First-principles data

formula & case & method & remark & result \\
\hline
SiH₂I₂ at Si-terminated WSi₂(112) (tetragonal polymorph) precovered by 4.0 N(CH₃)₂ per nm² & 1.24 nm² cell & r2SCAN+rVV10//rev-vdW-DF2 & the same calculation in rev-vdW-DF2 missed its lab check on clean surfaces & adsorption energy (negative if bound) -0.42 eV; change in adsorption energy from the clean surface (positive if weaker) 0.24 eV \\
SiCl₄ adsorbate on the Si-terminated (011) surface of PtSi (axis setting b < a < c) precovered with 10.1 Pt atoms per nm² & 1.58 nm² cell & optB88-vdW//rev-vdW-DF2 & the same calculation in rev-vdW-DF2 missed its lab check on clean surfaces & adsorption energy (negative if bound) -0.74 eV \\